First-principles data

According to r²SCAN+rVV10, the band of the rock of SiH2 bonded to Si (mixed with the wag of SiH2 bonded to Si; one mode per cell) at the reacting site after the step Si2H6(g) → Si2H5* + H* (at the two atoms of one dimer (bare Si and bare Si)) on Si(001)-2×1 surface without adsorbates (cell covering 2.4 square nanometres) (remark: the product may have lower forms) has a ν̃_harm of 523 1/cm.
At the r²SCAN+rVV10 level, a gain peak (mostly the O-H stretch of weakly hydrogen-bonded OH bonded to Si; the lower in wavenumber of 2 such) in the infrared difference spectrum (after less before, reacting groups only, field normal to the surface, 20 cm-1 line width) of the step O-H* + Si(nPr)Cl3 → O-Si(nPr)Cl2* + HCl on α-cristobalite SiO2(101) with 4.9 single silanols per nm² (1.6 nm² cell) (remark: such values missed their lab check in r2SCAN+rVV10; the product may have lower forms) shows a ν̃_harm of 3733 1/cm.